According to r²SCAN, KCoHfSe3 in P21/m has a volume of 25 Å³/atom.